Computed values

## amorphous InGaZnO4 (cooled at 270 K/ps), O atom (bonded to 1 In, 2 Ga and 1 Zn; 2.78 Å from the defect) at interstitial H (charge +1; as a hydroxyl; nearest metals Ga at 2.4 Å, Ga at 2.6 Å, In at 2.7 Å, In at 2.8 Å and Ga at 2.9 Å)
r²SCAN results
remark: such values missed their lab check; a learned potential made the glass
¹⁷O quadrupole coupling constant (C_Q): 2.63 MHz
η (EFG): 0.50

## diniobium nitride in P-31m, interstitial H atom, another low-energy site, H with 6 Nb and 2 N neighbors, 2.17 Å from the nearest ideal Nb lattice position
r²SCAN results
Bader charge on H: -0.63 e
V_Bader(H): 4.6 Å3